DFT results

Crystal & Space group & Case & Theory & Remark & Result \\
\hline
ordered Ga0.5Al0.5Bi & No. 156 & - & PBEsol+D3(BJ) & doubtful & electronic DOS in a window of about ±0.2 eV centered on the Fermi energy 0.034 states/eV per atom \\
CNb2Si & No. 166 & in the Mo2CSi lattice & PBE & - & electronic DOS in a window of about ±0.2 eV centered on the Fermi energy 0.687 states/eV per atom; mean Fermi velocity ⟨vF⟩ 4.887 10⁵ m/s \\